Relaxed structures from a DFT study of F on C's site at the threading edge (a-type) dislocation in SiC (P63mc)

They can include metastable forms and reference structures, such as a clean host or a free molecule. Learned potentials proposed many of the starting structures, and made any amorphous part.

The defect in the dipole's cell (C239FSi240, charge +1), relaxed in r2SCAN:
480
Lattice="13.9724 -16.1839 0.0157 16.7774 16.1839 -0.0009 0 0 10.0766" pbc="T T T"
Si 9.002 -8.577 0.008
Si 19.754 -5.723 0.014
Si 3.008 -3.275 0.006
Si 8.901 -3.335 0.008
Si 11.85 -3.198 0.009
Si 24.58 -3.052 0.015
Si 18.03 -3.039 0.01
Si 21.314 -2.888 0.015
Si 9.944 -0.523 0.007
Si 12.958 -0.444 0.007
Si 16.015 -0.382 0.017
Si 26.514 -0.408 0.021
Si 23.379 -0.324 0.043
Si 4.053 2.111 0.01
Si 7.647 2.101 0.023
Si 9.006 4.919 0.001
Si 24.199 5.048 0.023
Si 18.168 5.116 0.017
Si 19.65 7.724 0.005
Si 16.813 13.041 0.001
Si 13.749 13.077 -0.001
Si 4.805 -0.776 0.076
Si 7.11 -0.805 0.11
Si 19.137 -0.28 0.105
Si 19.603 2.377 0.107
Si 22.754 2.356 0.127
Si 21.181 5.313 0.089
C 5.955 -3.483 1.849
C 14.851 -13.966 1.899
C 10.433 -11.253 1.89
C 13.5 -11.274 1.898
C 16.633 -11.307 1.907
C 8.997 -8.603 1.885
C 12.039 -8.607 1.893
C 15.119 -8.585 1.9
C 18.236 -8.553 1.906
C 21.332 -8.526 1.909
C 7.481 -6.022 1.876
C 10.502 -5.968 1.887
C 13.529 -5.905 1.895
C 16.616 -5.838 1.899
C 19.762 -5.698 1.912
C 22.89 -5.724 1.907
C 8.903 -3.371 1.884
C 3.022 -3.275 1.887
C 11.847 -3.226 1.896
C 14.877 -3.165 1.898
C 24.625 -3.077 1.907
C 18.003 -3.043 1.904
C 21.372 -2.842 1.9
C 7.289 -0.765 1.935
C 4.674 -0.688 1.925
C 1.84 -0.497 1.874
C 10.023 -0.546 1.885
C 12.951 -0.455 1.89
C 15.936 -0.394 1.896
C 26.566 -0.414 1.904
C 29.605 -0.447 1.897
C 23.539 -0.323 1.899
C 18.866 -0.135 1.912
C 4.111 2.097 1.897
C 7.504 2.058 1.905
C 10.771 2.216 1.893
C 13.871 2.3 1.882
C 25.508 2.309 1.881
C 28.524 2.25 1.892
C 16.836 2.405 1.862
C 22.571 2.445 1.902
C 19.762 2.514 1.879
C 5.821 4.822 1.893
C 8.975 4.893 1.901
C 12.098 4.978 1.89
C 15.152 5.038 1.882
C 24.192 5.013 1.885
C 18.159 5.088 1.878
C 21.181 5.098 1.887
C 22.721 7.629 1.877
C 10.465 7.684 1.892
C 13.561 7.699 1.887
C 16.612 7.708 1.882
C 19.651 7.673 1.878
C 21.199 10.202 1.875
C 18.178 10.318 1.882
C 12.056 10.388 1.888
C 15.139 10.371 1.885
C 16.821 13.024 1.887
C 13.77 13.059 1.888
Si 13.222 -14.863 2.526
Si 11.931 -12.163 2.525
Si 15.026 -12.182 2.523
Si 10.508 -9.493 2.526
Si 13.572 -9.492 2.526
Si 16.677 -9.485 2.526
Si 19.791 -9.497 2.526
Si 9.003 -6.864 2.524
Si 5.948 -6.827 2.522
Si 12.033 -6.837 2.525
Si 15.098 -6.781 2.526
Si 18.218 -6.693 2.528
Si 21.323 -6.655 2.53
Si 4.449 -4.257 2.515
Si 7.453 -4.3 2.515
Si 10.42 -4.214 2.522
Si 13.408 -4.118 2.525
Si 16.505 -4.028 2.526
Si 26.138 -4.01 2.534
Si 22.948 -3.875 2.544
Si 19.723 -3.795 2.54
Si 5.973 -1.779 2.51
Si 8.722 -1.622 2.521
Si 3.192 -1.509 2.533
Si 11.559 -1.439 2.521
Si 14.533 -1.377 2.519
Si 28.024 -1.35 2.532
Si 17.616 -1.258 2.526
Si 24.947 -1.312 2.538
Si 5.72 0.972 2.47
Si 9.281 1.178 2.505
Si 2.378 1.254 2.505
Si 12.428 1.319 2.513
Si 15.454 1.382 2.512
Si 23.972 1.42 2.531
Si 26.945 1.35 2.528
Si 18.353 1.507 2.507
Si 4.214 3.917 2.501
Si 7.419 3.899 2.501
Si 10.587 4.021 2.51
Si 13.671 4.089 2.513
Si 25.665 4.068 2.525
Si 16.679 4.153 2.513
Si 19.668 4.233 2.523
Si 22.671 4.179 2.531
Si 8.924 6.733 2.515
Si 12.027 6.783 2.516
Si 15.091 6.809 2.518
Si 18.121 6.829 2.522
Si 21.18 6.844 2.529
Si 24.239 6.753 2.526
Si 19.663 9.408 2.521
Si 10.47 9.51 2.517
Si 13.582 9.484 2.517
Si 16.636 9.466 2.52
Si 15.259 12.143 2.519
Si 18.268 12.073 2.521
Si 17.072 14.801 2.516
Si 21.808 -0.983 2.616
Si 21.114 1.397 2.589
C 5.955 -1.868 4.327
C 13.263 -14.868 4.426
C 11.945 -12.172 4.421
C 15.04 -12.187 4.424
C 10.509 -9.505 4.416
C 13.576 -9.5 4.422
C 16.68 -9.49 4.428
C 19.792 -9.514 4.435
C 9.002 -6.878 4.407
C 12.029 -6.852 4.416
C 5.944 -6.84 4.403
C 15.092 -6.789 4.426
C 18.218 -6.705 4.434
C 21.326 -6.676 4.437
C 4.443 -4.287 4.388
C 7.454 -4.333 4.391
C 10.414 -4.242 4.405
C 13.387 -4.134 4.42
C 16.489 -4.035 4.43
C 26.163 -4.015 4.435
C 19.729 -3.811 4.444
C 8.749 -1.699 4.401
C 3.233 -1.533 4.407
C 11.523 -1.467 4.416
C 14.5 -1.397 4.416
C 28.062 -1.359 4.427
C 17.581 -1.277 4.415
C 24.971 -1.307 4.43
C 21.886 -1.225 4.418
C 5.66 1.049 4.415
C 9.256 1.176 4.423
C 2.411 1.256 4.416
C 12.377 1.308 4.418
C 26.976 1.346 4.422
C 15.402 1.373 4.414
C 23.983 1.412 4.408
C 18.295 1.562 4.392
C 21.093 1.641 4.393
C 4.216 3.924 4.411
C 7.411 3.871 4.415
C 10.575 4.008 4.415
C 13.656 4.073 4.413
C 25.666 4.055 4.417
C 16.669 4.152 4.408
C 22.671 4.201 4.4
C 19.648 4.283 4.392
C 8.92 6.715 4.418
C 24.237 6.749 4.41
C 12.028 6.767 4.416
C 15.091 6.801 4.411
C 18.115 6.835 4.404
C 21.178 6.84 4.399
C 19.662 9.395 4.399
C 10.484 9.483 4.422
C 13.593 9.476 4.415
C 16.644 9.462 4.407
C 15.284 12.135 4.41
C 18.286 12.062 4.4
C 17.118 14.785 4.411
C 22.979 -3.946 4.451
Si 14.881 -13.972 5.047
Si 10.449 -11.263 5.044
Si 13.517 -11.282 5.044
Si 16.64 -11.312 5.04
Si 9.007 -8.606 5.043
Si 12.047 -8.614 5.044
Si 15.123 -8.59 5.044
Si 18.238 -8.563 5.045
Si 21.33 -8.54 5.047
Si 7.483 -6.032 5.042
Si 10.5 -5.981 5.043
Si 13.522 -5.914 5.044
Si 16.612 -5.843 5.046
Si 22.908 -5.76 5.049
Si 19.762 -5.715 5.042
Si 5.953 -3.523 5.045
Si 8.895 -3.421 5.048
Si 3.047 -3.285 5.034
Si 11.821 -3.242 5.042
Si 14.851 -3.173 5.042
Si 24.64 -3.082 5.047
Si 17.994 -3.044 5.044
Si 21.429 -2.902 5.046
Si 4.789 -0.704 5.001
Si 12.9 -0.472 5.046
Si 15.91 -0.401 5.039
Si 23.462 -0.359 5.023
Si 26.595 -0.43 5.046
Si 18.929 -0.121 4.974
Si 7.499 2.019 5.039
Si 4.11 2.111 5.023
Si 10.745 2.208 5.038
Si 28.556 2.237 5.046
Si 13.832 2.279 5.039
Si 25.523 2.282 5.046
Si 16.792 2.388 5.046
Si 22.577 2.417 4.961
Si 19.703 2.529 4.967
Si 5.82 4.81 5.031
Si 8.965 4.87 5.027
Si 12.085 4.963 5.033
Si 15.133 5.028 5.035
Si 24.208 5.013 5.037
Si 18.129 5.102 5.031
Si 21.174 5.117 4.97
Si 22.728 7.635 5.041
Si 10.466 7.664 5.033
Si 13.556 7.692 5.035
Si 16.6 7.713 5.036
Si 19.638 7.681 5.037
Si 21.197 10.197 5.039
Si 18.183 10.32 5.035
Si 12.064 10.381 5.036
Si 15.147 10.37 5.036
Si 16.85 13.019 5.036
Si 13.798 13.054 5.034
Si 7.264 -1.014 5.093
Si 9.958 -0.563 5.063
Si 1.915 -0.506 5.056
Si 29.658 -0.456 5.054
C 14.868 -13.968 6.941
C 13.506 -11.271 6.934
C 16.63 -11.305 6.936
C 10.44 -11.25 6.93
C 9.005 -8.585 6.924
C 12.041 -8.598 6.931
C 15.118 -8.583 6.937
C 18.236 -8.568 6.944
C 21.333 -8.54 6.946
C 7.483 -6.006 6.917
C 10.494 -5.95 6.925
C 13.521 -5.896 6.934
C 16.615 -5.841 6.943
C 19.754 -5.729 6.945
C 5.952 -3.503 6.907
C 8.868 -3.354 6.914
C 3.04 -3.285 6.904
C 11.814 -3.219 6.927
C 14.86 -3.161 6.934
C 18.004 -3.061 6.944
C 24.601 -3.062 6.948
C 5.131 -0.787 6.875
C 6.77 -0.81 6.888
C 2.037 -0.512 6.938
C 9.803 -0.55 6.94
C 12.867 -0.465 6.932
C 29.682 -0.453 6.942
C 15.907 -0.408 6.926
C 26.604 -0.42 6.938
C 18.944 -0.303 6.869
C 23.556 -0.336 6.918
C 4.109 2.114 6.926
C 7.583 2.091 6.936
C 10.791 2.23 6.934
C 28.543 2.245 6.936
C 13.871 2.294 6.93
C 25.516 2.301 6.936
C 16.861 2.366 6.932
C 22.652 2.52 6.884
C 19.711 2.56 6.888
C 5.83 4.802 6.932
C 8.992 4.904 6.923
C 12.106 4.986 6.926
C 15.16 5.033 6.923
C 24.206 5.047 6.924
C 18.154 5.114 6.918
C 21.18 5.181 6.895
C 10.468 7.686 6.929
C 13.565 7.705 6.926
C 16.612 7.723 6.92
C 19.648 7.699 6.916
C 22.721 7.658 6.92
C 21.196 10.215 6.913
C 18.183 10.331 6.916
C 12.054 10.398 6.93
C 15.146 10.383 6.924
C 16.848 13.029 6.919
C 13.781 13.066 6.925
C 22.882 -5.731 6.952
C 21.318 -2.868 6.959
Si 21.19 3.448 7.126
Si 4.578 -2.494 7.545
Si 19.517 -2.058 7.545
Si 17.304 0.588 7.547
Si 22.324 0.823 7.535
Si 20.116 0.874 7.533
Si 19.64 5.99 7.549
Si 16.525 -13.107 7.569
Si 13.361 -13.048 7.567
Si 11.996 -10.368 7.564
Si 15.087 -10.386 7.565
Si 18.23 -10.423 7.566
Si 8.973 -10.316 7.564
Si 7.493 -7.716 7.561
Si 10.526 -7.703 7.564
Si 13.571 -7.686 7.564
Si 16.664 -7.662 7.565
Si 19.777 -7.598 7.566
Si 22.874 -7.58 7.571
Si 5.957 -5.184 7.563
Si 8.964 -5.097 7.566
Si 11.969 -5.003 7.563
Si 15.025 -4.96 7.563
Si 18.137 -4.876 7.563
Si 24.486 -4.863 7.568
Si 21.313 -4.762 7.57
Si 7.341 -2.546 7.567
Si 10.245 -2.33 7.564
Si 13.256 -2.255 7.561
Si 16.331 -2.195 7.56
Si 26.255 -2.195 7.567
Si 23.071 -2.088 7.565
Si 3.758 0.341 7.566
Si 8.086 0.338 7.586
Si 0.564 0.445 7.56
Si 11.231 0.452 7.568
Si 14.293 0.512 7.564
Si 25.162 0.528 7.562
Si 28.213 0.476 7.569
Si 5.84 2.931 7.569
Si 9.122 3.096 7.557
Si 12.272 3.194 7.558
Si 27.08 3.171 7.561
Si 15.308 3.257 7.557
Si 24.137 3.322 7.553
Si 18.234 3.39 7.551
Si 7.387 5.782 7.553
Si 10.516 5.866 7.554
Si 13.606 5.92 7.555
Si 16.629 5.976 7.557
Si 22.729 5.95 7.552
Si 21.188 8.51 7.558
Si 12.016 8.6 7.555
Si 15.091 8.614 7.556
Si 18.136 8.592 7.554
Si 19.727 11.158 7.556
Si 13.631 11.287 7.554
Si 16.702 11.262 7.555
Si 18.424 13.9 7.555
Si 15.381 13.958 7.553
C 8.945 -10.318 9.448
C 7.486 -7.717 9.441
C 5.959 -5.16 9.435
C 8.975 -5.087 9.449
C 4.521 -2.484 9.428
C 7.397 -2.509 9.434
C 3.567 0.368 9.434
C 8.283 0.375 9.442
C 11.341 0.476 9.449
C 17.453 0.628 9.439
C 20.414 0.928 9.435
C 22.038 0.886 9.437
C 27.032 3.189 9.448
C 15.362 3.282 9.438
C 24.057 3.327 9.437
C 18.325 3.397 9.427
C 13.626 5.932 9.45
C 22.7 5.926 9.436
C 16.659 5.973 9.443
C 19.675 5.97 9.435
C 21.193 8.51 9.441
C 15.097 8.617 9.449
C 18.142 8.585 9.442
C 19.715 11.157 9.445
C 16.69 11.266 9.449
C 18.374 13.91 9.446
C 15.335 13.966 9.449
C 14.437 -15.725 9.459
C 16.493 -13.099 9.472
C 13.319 -13.038 9.462
C 11.975 -10.36 9.457
C 15.072 -10.379 9.466
C 18.229 -10.424 9.473
C 10.52 -7.7 9.452
C 13.568 -7.677 9.461
C 16.666 -7.655 9.467
C 19.776 -7.587 9.474
C 22.876 -7.572 9.475
C 11.981 -4.988 9.458
C 15.041 -4.944 9.462
C 18.148 -4.859 9.467
C 24.476 -4.851 9.469
C 21.312 -4.755 9.478
C 10.294 -2.308 9.453
C 13.305 -2.235 9.459
C 16.381 -2.17 9.464
C 26.211 -2.18 9.469
C 23.026 -2.076 9.47
C 19.574 -2.035 9.478
C 14.389 0.537 9.454
C 28.129 0.49 9.462
C 25.036 0.561 9.461
C 5.843 2.89 9.467
C 9.156 3.112 9.465
C 12.318 3.213 9.455
C 7.389 5.785 9.46
C 10.53 5.878 9.458
C 12.018 8.609 9.453
C 13.617 11.295 9.451
F 21.201 3.585 9.596
Si 14.82 -13.961 10.086
Si 13.489 -11.263 10.085
Si 16.615 -11.298 10.087
Si 10.427 -11.236 10.085
Si 12.039 -8.588 10.083
Si 15.116 -8.574 10.083
Si 18.236 -8.56 10.085
Si 21.331 -8.529 10.088
Si 7.482 -5.983 10.082
Si 10.504 -5.94 10.083
Si 13.534 -5.882 10.082
Si 16.625 -5.827 10.082
Si 22.878 -5.722 10.088
Si 5.953 -3.438 10.064
Si 14.895 -3.14 10.084
Si 1.908 -0.498 10.069
Si 29.602 -0.443 10.089
Si 10.846 2.243 10.079
Si 13.925 2.308 10.075
Si 25.489 2.31 10.083
Si 28.498 2.253 10.084
Si 16.899 2.377 10.068
Si 5.83 4.804 10.071
Si 12.123 4.999 10.075
Si 15.174 5.048 10.076
Si 10.471 7.697 10.073
Si 13.565 7.716 10.074
Si 16.611 7.726 10.079
Si 22.726 7.68 10.082
Si 21.201 10.242 10.08
Si 18.173 10.337 10.078
Si 12.043 10.409 10.073
Si 15.133 10.391 10.075

The defect in the dipole's cell (C239FSi240, charge +1), relaxed in r2SCAN:
480
Lattice="13.9724 -16.1839 0.0157 16.7774 16.1839 -0.0009 0 0 10.0766" pbc="T T T"
Si 9.004 -8.575 0.009
Si 7.495 -5.978 0.01
Si 3.027 -3.254 0.02
Si 8.912 -3.338 0.008
Si 1.919 -0.474 0.002
Si 26.497 -0.404 0.018
Si 29.595 -0.425 0.023
Si 23.332 -0.297 0.02
Si 4.047 2.118 0.009
Si 7.639 2.093 0.013
Si 28.484 2.259 0.012
Si 18.19 5.121 0.014
Si 21.192 5.187 0.019
Si 19.711 7.723 0.023
Si 22.748 7.679 0.013
Si 21.223 10.251 0.016
Si 18.215 10.371 0.031
Si 13.751 13.101 0.015
Si 16.846 13.107 0.023
Si 4.82 -0.763 0.08
Si 7.125 -0.805 0.113
Si 19.165 -0.251 0.067
Si 16.855 7.673 0.127
Si 15.212 10.662 0.137
C 19.707 2.604 1.846
C 13.604 7.723 1.771
C 14.839 -13.961 1.903
C 10.423 -11.255 1.893
C 13.492 -11.275 1.899
C 16.623 -11.308 1.905
C 9.001 -8.599 1.887
C 12.038 -8.609 1.892
C 15.116 -8.587 1.897
C 18.231 -8.563 1.899
C 21.328 -8.543 1.893
C 7.489 -6.013 1.881
C 10.509 -5.97 1.886
C 13.534 -5.907 1.891
C 16.622 -5.842 1.893
C 22.9 -5.764 1.892
C 19.762 -5.727 1.902
C 5.966 -3.469 1.856
C 8.917 -3.378 1.882
C 3.033 -3.255 1.901
C 11.859 -3.23 1.891
C 14.892 -3.167 1.89
C 18.027 -3.051 1.895
C 24.614 -3.083 1.905
C 21.387 -2.949 1.888
C 7.32 -0.77 1.933
C 4.689 -0.671 1.931
C 10.042 -0.555 1.879
C 1.844 -0.483 1.886
C 12.974 -0.46 1.88
C 15.981 -0.392 1.886
C 26.526 -0.414 1.905
C 29.592 -0.439 1.909
C 23.423 -0.316 1.902
C 18.963 -0.121 1.886
C 4.095 2.107 1.896
C 7.489 2.052 1.894
C 10.764 2.203 1.876
C 13.873 2.296 1.865
C 25.48 2.3 1.886
C 28.507 2.251 1.897
C 16.844 2.405 1.858
C 22.582 2.48 1.861
C 5.812 4.817 1.884
C 8.968 4.88 1.879
C 12.098 4.965 1.853
C 15.151 5.04 1.865
C 24.192 5.023 1.882
C 18.148 5.124 1.886
C 21.18 5.135 1.891
C 22.731 7.646 1.888
C 10.465 7.67 1.855
C 16.647 7.724 1.934
C 19.664 7.694 1.902
C 21.209 10.219 1.887
C 18.191 10.342 1.906
C 12.057 10.384 1.874
C 15.157 10.428 1.947
C 13.77 13.069 1.903
C 16.828 13.051 1.913
Si 12.038 6.776 2.44
Si 13.206 -14.852 2.534
Si 11.916 -12.161 2.529
Si 15.013 -12.179 2.525
Si 10.501 -9.496 2.527
Si 13.565 -9.494 2.526
Si 16.668 -9.49 2.522
Si 19.783 -9.509 2.515
Si 9.006 -6.864 2.526
Si 5.957 -6.821 2.532
Si 12.035 -6.842 2.523
Si 15.098 -6.785 2.521
Si 18.215 -6.711 2.519
Si 21.323 -6.683 2.519
Si 7.462 -4.297 2.519
Si 4.461 -4.244 2.526
Si 10.431 -4.221 2.52
Si 13.418 -4.122 2.518
Si 16.516 -4.032 2.517
Si 26.137 -4.006 2.533
Si 22.968 -3.942 2.541
Si 19.725 -3.848 2.533
Si 5.992 -1.764 2.514
Si 8.742 -1.637 2.517
Si 3.203 -1.49 2.544
Si 11.577 -1.446 2.512
Si 14.563 -1.379 2.504
Si 17.68 -1.251 2.494
Si 24.903 -1.305 2.545
Si 28.001 -1.333 2.544
Si 5.687 0.998 2.474
Si 9.269 1.158 2.493
Si 2.366 1.267 2.512
Si 12.431 1.312 2.496
Si 15.467 1.387 2.496
Si 23.919 1.442 2.537
Si 26.917 1.359 2.533
Si 18.389 1.535 2.479
Si 4.201 3.922 2.498
Si 7.408 3.891 2.487
Si 10.58 4.009 2.484
Si 13.673 4.084 2.491
Si 25.646 4.067 2.527
Si 16.692 4.161 2.505
Si 22.658 4.223 2.537
Si 19.671 4.299 2.536
Si 8.921 6.715 2.492
Si 15.101 6.811 2.487
Si 21.196 6.845 2.541
Si 24.239 6.758 2.53
Si 19.682 9.42 2.543
Si 10.476 9.485 2.499
Si 13.588 9.49 2.489
Si 18.282 12.098 2.544
Si 17.072 14.826 2.535
Si 18.157 6.838 2.573
Si 16.663 9.495 2.563
Si 15.266 12.194 2.581
Si 21.886 -1.261 2.655
Si 21.095 1.812 2.651
C 5.963 -1.858 4.33
C 12.016 6.751 4.34
C 13.255 -14.864 4.433
C 11.939 -12.171 4.424
C 15.031 -12.186 4.425
C 10.507 -9.505 4.418
C 13.573 -9.502 4.421
C 16.673 -9.494 4.424
C 19.784 -9.525 4.423
C 9.005 -6.875 4.409
C 12.032 -6.855 4.415
C 5.945 -6.832 4.411
C 15.093 -6.793 4.421
C 18.217 -6.717 4.426
C 21.326 -6.696 4.425
C 4.447 -4.276 4.398
C 7.458 -4.33 4.394
C 10.424 -4.248 4.403
C 13.396 -4.137 4.413
C 16.498 -4.041 4.422
C 22.984 -3.982 4.449
C 26.165 -4.02 4.432
C 19.735 -3.835 4.436
C 8.763 -1.715 4.396
C 3.241 -1.519 4.418
C 11.532 -1.474 4.406
C 14.506 -1.405 4.401
C 28.062 -1.36 4.437
C 17.605 -1.303 4.389
C 21.972 -1.288 4.401
C 24.98 -1.31 4.429
C 5.642 1.066 4.416
C 9.247 1.162 4.41
C 2.403 1.264 4.422
C 12.378 1.302 4.402
C 26.97 1.344 4.425
C 15.406 1.379 4.401
C 23.969 1.419 4.415
C 18.307 1.576 4.391
C 21.119 1.678 4.391
C 4.205 3.926 4.407
C 7.4 3.861 4.401
C 10.564 3.994 4.386
C 13.655 4.071 4.391
C 25.661 4.056 4.421
C 16.671 4.162 4.402
C 22.67 4.216 4.412
C 19.649 4.288 4.412
C 8.911 6.699 4.392
C 15.086 6.805 4.385
C 18.115 6.846 4.443
C 21.177 6.839 4.415
C 24.238 6.757 4.414
C 19.664 9.407 4.42
C 10.487 9.466 4.403
C 13.594 9.466 4.391
C 16.648 9.471 4.437
C 18.29 12.073 4.423
C 17.12 14.795 4.429
C 15.286 12.14 4.458
Si 10.438 -11.265 5.048
Si 13.507 -11.282 5.045
Si 16.629 -11.313 5.038
Si 9.003 -8.605 5.048
Si 12.041 -8.618 5.044
Si 15.117 -8.595 5.041
Si 18.231 -8.574 5.038
Si 21.322 -8.558 5.031
Si 7.485 -6.033 5.047
Si 10.503 -5.986 5.044
Si 13.523 -5.919 5.04
Si 16.612 -5.853 5.039
Si 22.909 -5.787 5.041
Si 19.762 -5.738 5.036
Si 8.905 -3.433 5.048
Si 3.056 -3.272 5.048
Si 11.828 -3.248 5.037
Si 14.858 -3.182 5.035
Si 18.008 -3.071 5.041
Si 24.64 -3.085 5.046
Si 4.802 -0.69 5.006
Si 12.898 -0.475 5.036
Si 15.87 -0.382 5.037
Si 23.488 -0.346 5.027
Si 7.479 2.008 5.03
Si 4.098 2.118 5.023
Si 10.735 2.195 5.019
Si 13.828 2.281 5.024
Si 16.789 2.409 5.043
Si 19.725 2.55 5.041
Si 22.592 2.458 5.036
Si 5.81 4.803 5.021
Si 8.954 4.854 5.005
Si 12.073 4.949 4.989
Si 15.134 5.028 5.016
Si 24.201 5.021 5.05
Si 21.177 5.113 5.043
Si 10.458 7.643 4.991
Si 13.529 7.67 4.971
Si 12.065 10.374 5.019
Si 14.871 -13.967 5.052
Si 5.961 -3.518 5.05
Si 21.439 -2.94 5.058
Si 7.285 -1.038 5.101
Si 9.964 -0.572 5.056
Si 1.919 -0.495 5.066
Si 26.596 -0.424 5.051
Si 29.656 -0.448 5.064
Si 18.675 -0.058 5.101
Si 28.545 2.241 5.052
Si 25.513 2.284 5.051
Si 18.138 5.105 5.057
Si 22.724 7.635 5.05
Si 16.589 7.717 5.059
Si 19.654 7.686 5.061
Si 21.205 10.204 5.052
Si 18.193 10.33 5.062
Si 15.142 10.356 5.062
Si 16.858 13.032 5.062
Si 13.794 13.059 5.053
C 13.47 7.647 6.829
C 14.86 -13.966 6.945
C 10.435 -11.251 6.934
C 13.499 -11.272 6.935
C 16.621 -11.308 6.933
C 9.005 -8.582 6.927
C 12.039 -8.6 6.931
C 15.113 -8.587 6.933
C 18.228 -8.578 6.936
C 21.318 -8.556 6.93
C 7.486 -6.002 6.921
C 10.498 -5.951 6.925
C 13.524 -5.9 6.93
C 16.616 -5.848 6.936
C 19.752 -5.745 6.936
C 22.879 -5.749 6.942
C 5.957 -3.499 6.912
C 8.874 -3.358 6.913
C 3.044 -3.276 6.918
C 11.819 -3.224 6.921
C 14.866 -3.165 6.926
C 18.009 -3.069 6.936
C 24.598 -3.07 6.946
C 5.138 -0.782 6.879
C 6.777 -0.812 6.888
C 9.804 -0.56 6.932
C 2.037 -0.506 6.947
C 12.868 -0.47 6.921
C 15.907 -0.408 6.916
C 26.599 -0.425 6.943
C 18.942 -0.303 6.886
C 23.55 -0.341 6.913
C 4.1 2.116 6.926
C 7.574 2.083 6.927
C 10.779 2.213 6.915
C 28.536 2.245 6.941
C 13.866 2.291 6.914
C 25.513 2.296 6.937
C 16.855 2.374 6.923
C 22.624 2.546 6.9
C 19.731 2.587 6.905
C 5.82 4.793 6.922
C 8.977 4.889 6.901
C 12.077 4.958 6.882
C 15.154 5.034 6.907
C 18.144 5.126 6.934
C 24.204 5.053 6.928
C 21.176 5.175 6.911
C 10.436 7.664 6.889
C 19.636 7.714 6.932
C 22.722 7.669 6.925
C 21.197 10.225 6.925
C 18.177 10.339 6.947
C 12.05 10.391 6.918
C 16.845 13.03 6.94
C 13.777 13.058 6.943
C 21.317 -2.885 6.959
C 29.678 -0.451 6.952
C 16.565 7.733 6.965
C 15.125 10.342 6.973
Si 22.855 -7.598 7.548
Si 19.523 -2.075 7.55
Si 22.326 0.842 7.537
Si 20.114 0.904 7.545
Si 9.111 3.083 7.541
Si 12.258 3.174 7.533
Si 15.305 3.258 7.549
Si 7.374 5.768 7.537
Si 10.498 5.847 7.522
Si 13.572 5.877 7.5
Si 14.932 8.518 7.54
Si 11.965 8.583 7.5
Si 16.515 -13.108 7.57
Si 13.35 -13.048 7.571
Si 11.986 -10.371 7.566
Si 15.077 -10.389 7.563
Si 18.22 -10.431 7.56
Si 8.963 -10.316 7.569
Si 7.492 -7.715 7.569
Si 10.523 -7.706 7.566
Si 13.566 -7.691 7.562
Si 16.658 -7.671 7.559
Si 19.767 -7.614 7.555
Si 5.964 -5.181 7.57
Si 8.968 -5.101 7.569
Si 11.971 -5.008 7.56
Si 15.026 -4.966 7.557
Si 18.136 -4.888 7.557
Si 24.481 -4.87 7.557
Si 21.311 -4.781 7.561
Si 4.588 -2.487 7.553
Si 7.35 -2.55 7.571
Si 10.25 -2.338 7.56
Si 13.26 -2.261 7.553
Si 16.335 -2.201 7.554
Si 26.249 -2.195 7.57
Si 23.072 -2.083 7.565
Si 3.761 0.345 7.57
Si 8.09 0.333 7.581
Si 11.228 0.441 7.557
Si 0.56 0.45 7.567
Si 14.286 0.512 7.555
Si 25.151 0.531 7.568
Si 28.204 0.48 7.576
Si 17.277 0.612 7.57
Si 5.83 2.925 7.563
Si 27.066 3.17 7.57
Si 24.124 3.32 7.564
Si 18.243 3.393 7.562
Si 21.191 3.479 7.554
Si 16.623 5.981 7.56
Si 19.656 5.995 7.569
Si 22.715 5.955 7.569
Si 21.192 8.513 7.57
Si 18.129 8.593 7.572
Si 19.735 11.166 7.571
Si 13.63 11.275 7.559
Si 16.695 11.262 7.573
Si 18.43 13.91 7.567
Si 15.38 13.965 7.565
C 7.501 -7.698 9.448
C 5.973 -5.147 9.442
C 8.986 -5.082 9.45
C 4.536 -2.47 9.436
C 7.41 -2.505 9.435
C 10.304 -2.313 9.448
C 13.314 -2.24 9.45
C 3.575 0.376 9.439
C 8.291 0.374 9.436
C 11.343 0.464 9.437
C 14.389 0.533 9.442
C 17.441 0.618 9.436
C 20.401 0.897 9.429
C 22.033 0.854 9.43
C 9.147 3.102 9.449
C 12.303 3.189 9.429
C 15.356 3.284 9.43
C 24.09 3.321 9.438
C 18.281 3.404 9.428
C 21.195 3.529 9.421
C 7.378 5.773 9.445
C 10.515 5.862 9.428
C 13.596 5.875 9.391
C 22.719 5.974 9.447
C 11.966 8.603 9.397
C 14.436 -15.72 9.468
C 16.486 -13.098 9.473
C 13.313 -13.038 9.465
C 11.972 -10.362 9.458
C 15.066 -10.381 9.464
C 18.221 -10.431 9.467
C 8.95 -10.311 9.451
C 10.526 -7.698 9.453
C 13.568 -7.68 9.458
C 16.662 -7.662 9.461
C 19.767 -7.602 9.462
C 22.858 -7.59 9.451
C 11.988 -4.99 9.454
C 15.044 -4.95 9.456
C 18.151 -4.872 9.46
C 24.482 -4.863 9.46
C 21.315 -4.78 9.466
C 16.389 -2.179 9.455
C 26.21 -2.196 9.473
C 19.58 -2.053 9.474
C 23.025 -2.089 9.472
C 25.024 0.542 9.466
C 28.121 0.49 9.469
C 5.835 2.886 9.46
C 27.028 3.182 9.456
C 16.63 6.022 9.457
C 19.665 6.016 9.451
C 21.223 8.531 9.452
C 18.207 8.618 9.465
C 19.737 11.181 9.461
C 13.645 11.261 9.467
C 16.74 11.341 9.475
C 18.397 13.94 9.459
C 15.339 13.977 9.463
Si 13.514 7.671 9.886
F 15.706 9.005 9.918
Si 12.101 4.967 10.041
Si 10.444 7.677 10.041
Si 14.81 -13.954 10.09
Si 13.479 -11.263 10.085
Si 16.605 -11.3 10.084
Si 10.416 -11.24 10.086
Si 12.036 -8.592 10.083
Si 15.11 -8.578 10.08
Si 18.227 -8.571 10.077
Si 21.318 -8.545 10.071
Si 10.51 -5.943 10.082
Si 13.536 -5.887 10.078
Si 16.626 -5.836 10.075
Si 19.752 -5.743 10.078
Si 22.879 -5.745 10.07
Si 5.966 -3.43 10.071
Si 11.859 -3.204 10.079
Si 14.903 -3.147 10.074
Si 24.57 -3.058 10.086
Si 18.044 -3.047 10.073
Si 21.321 -2.914 10.067
Si 9.951 -0.535 10.077
Si 12.963 -0.451 10.071
Si 16.022 -0.386 10.075
Si 10.836 2.225 10.062
Si 13.924 2.306 10.057
Si 25.457 2.31 10.084
Si 16.92 2.382 10.061
Si 22.56 2.527 10.068
Si 19.809 2.573 10.064
Si 5.82 4.795 10.061
Si 8.994 4.904 10.056
Si 15.159 5.044 10.064
Si 24.188 5.048 10.083
Si 12.036 10.387 10.065
